{"compound": "Pb4Sb3", "space_group": "R-3m, no. 166", "method": "rev-vdW-DF2", "magnetic moment per atom [μ_B/atom]": 0.0}
{"compound": "Y3HfN4", "space_group": "C2/m, no. 12", "method": "r2SCAN", "shear modulus [GPa]": 146, "tensile modulus [GPa]": 350}
{"compound": "Na2Sr6Ir", "space_group": "Fm-3m, no. 225", "method": "r2SCAN", "crystal density [g cm⁻³]": 2.98, "signed distance to the hull of all other phases (positive above) [meV/atom]": 6, "atomization energy per atom [eV per atom]": 2.34, "total density of states (TDOS) at EF [per eV per atom]": 0.54}
{"compound": "SnBi4Po7", "space_group": "P-3m1, no. 164", "method": "HSE06", "calculated lowest direct bandgap [eV]": 0.06}
{"compound": "A15 V3Co", "method": "r2SCAN+rVV10", "shear modulus [GPa]": 123, "tensile modulus [GPa]": 314}
{"compound": "Co3Ni8", "space_group": "C2/m, no. 12", "system": "(113) surface plane", "method": "r2SCAN", "electron work function [eV]": 5.0}
{"compound": "ZrVSi", "space_group": "P4/nmm, no. 129", "method": "r2SCAN", "spin polarization of the current (negative for minority spin) [%]": 0.00, "smallest unscreened plasma frequency for any polarisation direction [eV]": 2.30, "ωp (maximum over directions) [eV]": 3.77, "product of bulk resistivity and electron mean free path [10⁻¹⁶ Ω m²]": 18.7, "product of bulk resistivity and mean free path along the most favourable axis [10⁻¹⁶ Ω m²]": 15.0, "resistivity × electron MFP, worst axis [10⁻¹⁶ Ω m²]": 37.9}
{"compound": "SrPbO2", "space_group": "P2_1/m, no. 11", "method": "r2SCAN", "average volume per atom [A^3/atom]": 21}
{"compound": "chalcopyrite cadmium germanium phosphide", "space_group": "I-42d, no. 122", "method": "r2SCAN", "crystal density [g cm⁻³]": 4.56, "signed distance to the hull of all other phases (positive above) [meV/atom]": -18, "atomization energy per atom [eV per atom]": 3.10, "observed": "density 4.48 g/cm³ (chalcopyrite)"}
{"compound": "Rb2Zn5As4", "space_group": "Cmcm, no. 63", "method": "HSE06", "calculated electronic band gap [eV]": 1.1}
{"compound": "Y2O2(O2)", "space_group": "C2/m, no. 12", "method": "an optimally tuned hybrid (PBE-based, with a spin-orbit correction)", "calculated smallest vertical gap minus fundamental gap at the optimally tuned hybrid level [eV]": 0.15}
{"compound": "Na2Ni3O5", "space_group": "C2/m, no. 12", "method": "r2SCAN+U", "heat of formation [eV per atom]": -1.3}
{"compound": "Ti2NbSn", "space_group": "Cmcm", "method": "PBEsol", "bulk modulus B [GPa]": 139}
{"compound": "Sc3Zr2In3", "space_group": "Immm, no. 71", "method": "r2SCAN", "heat of formation [eV per atom]": -0.4}
{"compound": "CdSiN2", "space_group": "I-42d, no. 122", "method": "r2SCAN", "average volume per atom [A^3/atom]": 12}
{"compound": "Hg3Se2S", "space_group": "Cc, no. 9", "method": "r2SCAN+rVV10", "calculated electronic band gap [eV]": 0.0}